Calculated properties

* cesium indium bismuth hydride (CsInBiH) [P3m1], biaxial ε∥ = -1%, (0001) plane: HSE06 hybrid DFT optical transition energy (median) 3.527 eV, E_strained − E_unstrained 1.557 meV atom⁻¹, mean in-plane normal stress in the tension-positive convention -0.594 GPa
* zinc mercury selenide (ZnHgSe2) [P-4m2]: PBEsol+D3(BJ) (remark: doubtful: the gap is so narrow that the bands may be inverted) hole effective mass (harmonic mean over directions) 0.061 m_e
* Rb4SiO4 (rubidium orthosilicate) [P-1]: r2SCAN meta-GGA calculated minimum vertical band gap 3.296 eV
* CoPt3Al12 intermetallic [P4/mmm], biaxial ε∥ = -1.5%, (001) plane: EAM (force field) E_strained − E_unstrained 3.651 meV atom⁻¹, mean in-plane normal stress in the tension-positive convention -2.576 GPa